r2SCAN predicts that cadmium hopping between interstitial positions in ZrC (zirconium carbide) in Fm-3m, cubic has a q$_{Bader}$(Cd) at the transition state of 0.28 e, a μ(Cd) at the transition state of 0 μB, a relaxation volume at the saddle point of 27.9 Å^3, a d$_{min}$(Cd-C) at the TS of 2.01 Å and a d$_{min}$(Cd-Zr) at the TS of 2.33 Å.
r2SCAN gives cadmium hopping between interstitial positions in VN (vanadium nitride) in P-6m2, hexagonal a Bader charge on Cd in the most stable configuration of 0.62 e, a magnetic moment of Cd in the lowest-energy state of 0 μB, a relaxation volume in the lowest-energy state of 28.1 Å^3, a closest Cd-N contact in the lowest-energy structure of 2.07 Å and a closest Cd-V contact in the lowest-energy structure of 2.17 Å.